First-principles data

dissociation of adsorbed CH₃CH₂CH₂CH into adsorbed CH₃CH₂CH₂C and H on Ru(101̄1) by rev-vdW-DF2 (remark: this method missed its lab check) → activation energy from the adsorbed reactant 0.17 eV